crystal	symmetry	functional	log-log slope of magnetic moment versus volume	bulk modulus of elasticity [GPa]
orthorhombic FeTiZr	Imma, orthorhombic	DFT-r2SCAN	2.50	108
tetragonal Ni4Co	I4/m, tetragonal	DFT-r2SCAN	0.74	216
monoclinic Rh2CrTe4	C2/m, monoclinic	DFT-r2SCAN	0.53	60.1
cubic NiMn3	Fm-3m, cubic	DFT-r2SCAN	0.58	110
tetragonal Pd2EuSb2	P4/nmm, tetragonal	DFT-r2SCAN	0.03	86.9
tetragonal PaRb4O5	I4, tetragonal	DFT-r2SCAN	0.03	23.6
triclinic GaNi5Ti6	P-1, triclinic	DFT-r2SCAN	1.91	156
Sr4Ca5	I4/mmm	DFT-r2SCAN	0.31	14.8
tetragonal CoFe2Ge	P4/mmm, tetragonal	DFT-r2SCAN	0.80	142
hexagonal Zn2RhLa6	P-62m, hexagonal	DFT-r2SCAN	10.2	34.0
monoclinic RuNaO2	C2/m, monoclinic	DFT-r2SCAN	0.03	131
orthorhombic Co5Fe	Cmmm, orthorhombic	DFT-r2SCAN	0.38	210
tetragonal AlCrIr2	I4/mmm, tetragonal	DFT-r2SCAN	1.07	250
orthorhombic FeSbO4	Cmmm, orthorhombic	r2SCAN+U	0.00	196
tetragonal Ru2MnSc	P4/mmm, tetragonal	DFT-r2SCAN	1.09	168
monoclinic NbMnS4	P2/m, monoclinic	r2SCAN+rVV10	0.59	30.5
orthorhombic FeMn5Nb6	Immm, orthorhombic	DFT-r2SCAN	2.69	222
monoclinic Pd3GdAs2	C2/m, monoclinic	DFT-r2SCAN	0.01	130
Mn6CoRu	Cmmm	DFT-r2SCAN	0.69	118
monoclinic Ir3NiO6	P2/m, monoclinic	r2SCAN+U	0.01	231
GdB12H12	Cc	DFT-r2SCAN	0.19	23.8
tetragonal Pb3Eu5	I4/mcm, tetragonal	DFT-r2SCAN	0.01	30.8
GdRh4B4	P42/nmc	DFT-r2SCAN	0.02	241
orthorhombic FePS	Pmn2_1, orthorhombic	DFT-r2SCAN	1.39	146
Th6Mn23-type Fe23Y6	Fm-3m, cubic	DFT-r2SCAN	0.58	117
rhombohedral IrFe3Zr2	R-3m, rhombohedral	DFT-r2SCAN	1.06	164
tetragonal CuCoSc2	P4/mmm, tetragonal	DFT-r2SCAN	1.54	94.5
monoclinic Ir3InBa4O12	C2/m, monoclinic	DFT-r2SCAN	1.37	120
tetragonal IrNi3La2P4	P-4m2, tetragonal	DFT-r2SCAN	1.20	145
CrMnIrGa	F-43m	DFT-r2SCAN	0.92	166
ZnCoIrO6	P-31c	r2SCAN+U	1.42	148
VPd6Ag	P4/mmm	DFT-r2SCAN	2.62	170